First-principles data

Task: estimate the r2SCAN+rVV10 result for Tl4SiS4 [Cc].
Answer: mean net atomic charge of Tl from Bader analysis 0.59 e, mean net atomic charge of Si from Bader analysis 2.68 e and mean net atomic charge of S from Bader analysis -1.26 e